Crystal, Case, Theory, Remark, Result
"Ru (0001), bare", "tricarbonyl(trimethylenemethane)ruthenium adsorbed on a full inhibitor layer of benzaldehyde (bound by benzaldehyde → C7H5O* + ½ H2; 2.5 per nm²), less one molecule per cell,, 1.57 nm² cell, gas at 10 Pa", transition-state theory on rev-vdW-DF2//r²SCAN+rVV10, not checked against measurements; it binds more strongly between the inhibitors; with estimated vibrations, "log10 of the equilibrium fractional coverage by the intact molecule, ignoring reactions (250 °C) -8.2"
"Mo (110), bare", "bis(diethylamino)silane adsorbed, 1.12 nm² cell, gas at 10 Pa", transition-state theory on rev-vdW-DF2//r²SCAN+rVV10, this method missed its lab check on desorption; crowded by its periodic images, "log10 of the equilibrium fractional coverage by the intact molecule, ignoring reactions (250 °C) 0.0"
"W (110), bare", "bis(diethylamino)silane adsorbed on a full inhibitor layer of butanethiol (bound by BuSH → C4H9* + S* + ½ H2; 2.7 per nm²), less one molecule per cell,, 1.48 nm² cell, gas at 10 Pa", transition-state theory on r²SCAN+rVV10, not checked against measurements; with estimated vibrations, "log10 of the equilibrium fractional coverage by the intact molecule, ignoring reactions (250 °C) 0.0"
amorphous SiO2 film surface with an areal OH density of 4.1/nm², "MoO2Cl2 adsorbed on a full inhibitor layer of HCOOH (bound by HCOOH + OH* → CHO2* + H2O; 4.1 per nm²), 1.45 nm² cell, gas at 10 Pa", transition-state theory on rev-vdW-DF2//r²SCAN+rVV10, not checked against measurements; one patch of a glass that a learned potential made; the slab has a lower form; with estimated vibrations, "log10 of the equilibrium fractional coverage by the intact molecule, ignoring reactions (400 °C) -7.8"
"amorphous WO3 slab with a surface OH density of 4.1 per nm², modeling the native oxide on tungsten", "MoO2Cl2 adsorbed on a full inhibitor layer of ethanol (bound by EtOH + OH* → C2H5O* + H2O; 3.4 per nm²), less one molecule per cell,, 1.46 nm² cell, gas at 10 Pa", transition-state theory on ωB97M-V//r²SCAN+rVV10, not checked against measurements; one patch of a glass that a learned potential made; with estimated vibrations, "log10 of the equilibrium fractional coverage by the intact molecule, ignoring reactions (400 °C) -8.0"
"Cu (111), bare", "tricarbonyl(trimethylenemethane)ruthenium adsorbed on a full inhibitor layer of 1,3-dimethylimidazol-2-ylidene (bound by IMe → C5H7N2* + ½ H2; 3.4 per nm²), less one molecule per cell,, 1.48 nm² cell, gas at 10 Pa", transition-state theory on optB88-vdW//r²SCAN+rVV10, not checked against measurements; with estimated vibrations, "log10 of the equilibrium fractional coverage by the intact molecule, ignoring reactions (250 °C) -8.0"
amorphous HfO2 with 6.7 OH per nm², "H2O adsorbed on a full inhibitor layer of methoxytrimethylsilane (bound by SiMe3(OMe) + H* → SiC3H9* + CH4O; 2.5 per nm²), 1.19 nm² cell, gas at 10 Pa", transition-state theory on ωB97M-V//r²SCAN+rVV10, r2SCAN+rVV10 missed its lab check on layers' densities and losses; one patch of a glass that a learned potential made, "log10 of the equilibrium fractional coverage by the intact molecule, ignoring reactions (250 °C) -3.0"
"NH2/NH-terminated amorphous Si3N4 (4.3 NH2/nm², 4.3 NH/nm²)", "dimethylbis(methylcyclopentadienyl)hafnium adsorbed on a full inhibitor layer of acetylacetone (enol) (bound by Hacac + NH2* → C5H7O2* + NH3; 3.4 per nm²), less one molecule per cell,, 1.16 nm² cell, gas at 10 Pa", transition-state theory on optB88-vdW//r²SCAN+rVV10, not checked against measurements; one patch of a glass that a learned potential made; the slab has a lower form; with estimated vibrations, "log10 of the equilibrium fractional coverage by the intact molecule, ignoring reactions (250 °C) -4.1"
amorphous Al2O3 film surface with an areal OH density of 7.2/nm², "aniline adsorbed, 1.11 nm² cell, gas at 10 Pa", transition-state theory on HSE06-D3(BJ)//r²SCAN+rVV10, not checked against measurements; one patch of a glass that a learned potential made; the slab has a lower form, "log10 of the equilibrium fractional coverage by the intact molecule, ignoring reactions (250 °C) -0.6"
"bare NiSi(010) surface, indexed in Pnma with b as the shortest axis", "tricarbonyl(trimethylenemethane)ruthenium adsorbed on a full inhibitor layer of aniline (bound by aniline → C6H6N* + H*; 2.7 per nm²), less one molecule per cell,, 1.13 nm² cell, gas at 10 Pa", transition-state theory on optB88-vdW//r²SCAN+rVV10, not checked against measurements; the slab has a lower form; with estimated vibrations, "log10 of the equilibrium fractional coverage by the intact molecule, ignoring reactions (250 °C) -4.7"
clean TiN(100), "(1-ethyl-1,4-cyclohexadiene)(ethylbenzene)ruthenium adsorbed on a full inhibitor layer of acetic acid (bound by AcOH → C2H3O2* + ½ H2; 5.6 per nm²), less one molecule per cell,, 1.78 nm² cell, gas at 10 Pa", transition-state theory on r²SCAN+rVV10, not checked against measurements; with estimated vibrations, "log10 of the equilibrium fractional coverage by the intact molecule, ignoring reactions (250 °C) -5.0"
Si(100)-(2×1):Cl with one Cl per dimer atom, "tricarbonyl(2,3-dimethylbutadiene)ruthenium adsorbed, 1.18 nm² cell, gas at 10 Pa", transition-state theory on r²SCAN+rVV10, not checked against measurements, "log10 of the equilibrium fractional coverage by the intact molecule, ignoring reactions (250 °C) -9.6"